1. Ti2WZr (space group P4/mmm): EAM (force field) elastic stiffness coefficient c44 97.04 GPa, Poisson's ratio (Voigt–Reuss–Hill average) 0.335, aggregate compressional wave velocity V_P 5.210 km s⁻¹, S-wave velocity of the polycrystalline material 2.593 km s⁻¹, Debye temperature derived from elastic moduli 330.9 K
2. LiClF6 (space group R-3): GGA-PBEsol (remark: doubtful: it relaxed to a cell whose proportions differ from the given one's by over 8%) elastic stiffness coefficient c44 4.53 GPa, Poisson's ratio (Voigt–Reuss–Hill average) 0.253, aggregate compressional wave velocity V_P 2.496 km s⁻¹, S-wave velocity of the polycrystalline material 1.436 km s⁻¹, Debye temperature derived from elastic moduli 196.2 K
3. AlMg2Zn (space group P63/mmc): PET-OMat-S (machine-learned potential) elastic stiffness coefficient c44 18.57 GPa, Poisson's ratio (Voigt–Reuss–Hill average) 0.346, aggregate compressional wave velocity V_P 4.854 km s⁻¹, S-wave velocity of the polycrystalline material 2.355 km s⁻¹, Debye temperature derived from elastic moduli 293.6 K
4. strontium zincate (space group P3121): rigid-ion Morse (force field) elastic stiffness coefficient c44 26.30 GPa, Poisson's ratio (Voigt–Reuss–Hill average) 0.364, aggregate compressional wave velocity V_P 4.933 km s⁻¹, S-wave velocity of the polycrystalline material 2.278 km s⁻¹, Debye temperature derived from elastic moduli 306.7 K
5. Cu2RhZn4 (space group I4/mmm): PET-OMat-S (machine-learned potential) elastic stiffness coefficient c44 74.38 GPa, Poisson's ratio (Voigt–Reuss–Hill average) 0.302, aggregate compressional wave velocity V_P 4.726 km s⁻¹, S-wave velocity of the polycrystalline material 2.518 km s⁻¹, Debye temperature derived from elastic moduli 341.3 K
6. AgBa2Br6Na (space group R3): PET-OMat-S (machine-learned potential) elastic stiffness coefficient c44 5.06 GPa, maximum zone-centre vibrational frequency of the computational cell 137.3 cm^-1, Poisson's ratio (Voigt–Reuss–Hill average) 0.390, aggregate compressional wave velocity V_P 2.307 km s⁻¹, S-wave velocity of the polycrystalline material 0.980 km s⁻¹, Debye temperature derived from elastic moduli 99.36 K
7. C5Nb2Si2Ti (space group P3m1): SevenNet-0 (machine-learned potential) elastic stiffness coefficient c44 30.98 GPa, Poisson's ratio (Voigt–Reuss–Hill average) 0.383, aggregate compressional wave velocity V_P 7.810 km s⁻¹, S-wave velocity of the polycrystalline material 3.402 km s⁻¹, Debye temperature derived from elastic moduli 493.7 K
8. KNa2VO4 (space group I-42m): PET-MAD-S 1.6 (machine-learned potential) elastic stiffness coefficient c44 21.23 GPa, Poisson's ratio (Voigt–Reuss–Hill average) 0.309, aggregate compressional wave velocity V_P 5.124 km s⁻¹, S-wave velocity of the polycrystalline material 2.692 km s⁻¹, Debye temperature derived from elastic moduli 364.4 K
9. Au3MgTi2 (space group P4/mmm): EAM (force field) (remark: doubtful: it relaxed to a cell whose proportions differ from the given one's by over 8%) elastic stiffness coefficient c44 37.37 GPa, Poisson's ratio (Voigt–Reuss–Hill average) 0.386, aggregate compressional wave velocity V_P 3.498 km s⁻¹, S-wave velocity of the polycrystalline material 1.509 km s⁻¹, Debye temperature derived from elastic moduli 192.7 K
10. Zr2AuGa (space group P4/mmm): PET-OMat-S (machine-learned potential) elastic stiffness coefficient c44 72.96 GPa, Poisson's ratio (Voigt–Reuss–Hill average) 0.352, aggregate compressional wave velocity V_P 4.125 km s⁻¹, S-wave velocity of the polycrystalline material 1.971 km s⁻¹, Debye temperature derived from elastic moduli 246.5 K
11. CuNi2Ta (space group I-4m2): EAM (force field) elastic stiffness coefficient c44 93.99 GPa, Poisson's ratio (Voigt–Reuss–Hill average) 0.334
12. PtAl4Si (space group R-3m): PET-OMat-S (machine-learned potential) elastic stiffness coefficient c44 40.44 GPa, Poisson's ratio (Voigt–Reuss–Hill average) 0.320, aggregate compressional wave velocity V_P 5.335 km s⁻¹, S-wave velocity of the polycrystalline material 2.747 km s⁻¹, Debye temperature derived from elastic moduli 350.8 K